Calculated properties

Compound	Symmetry	Method	Remark	Magnetic moment [μB per atom]
Zn2CoTa2O8	C2/c	r²SCAN	the magnetic order is undecided	0.2
CsTlHg2Se4	I222	HSE06	-	0.0
Ba6Rh2Ag	P-31m	r2SCAN+rVV10	-	0.0
lead orthogermanate	P4_2/mbc	r²SCAN	-	0.0
Mg8V5O16	C2/m	r²SCAN	-	0.0
Li2ZnGeO4	Pc	HSE06	-	0.0
IrCu	R-3m	r²SCAN	the magnetic order is undecided	0.1
NiHfBr6	P-31c	r2SCAN+U	-	0.0
Sb3Se2S	P-3m1	vdW-DF-cx	-	0.0
thulium orthoferrite	Pnma	r2SCAN+U+rVV10	4f moments left out	0.0
Ti4ON	Fdd2	r²SCAN	-	0.0
V2Cu	I4/mmm	LDA	-	0.0
La2Ni2Si	Immm	r2SCAN+rVV10	-	0.0
Ca3Ge2As4	P2_1/c	r2SCAN+rVV10	-	0.0
PbAu3O6	R-3	r²SCAN	-	0.0
LaGeBi	Cmcm	rev-vdW-DF2	-	0.0